{"compound": "Zn2MnPN4", "space_group": "Amm2", "method": "HSE06 hybrid DFT", "reciprocal of the direction-averaged inverse hole effective mass [m0]": 0.597, "maximum spin magnetic moment on a single atom [Bohr magnetons]": 3.577}
{"compound": "tantalum(V) oxide", "space_group": "P-1, no. 2", "system": "in the V2O5 lattice", "method": "GLLB-SC", "remark": "doubtful", "reciprocal of the direction-averaged inverse hole effective mass [m0]": 2.147}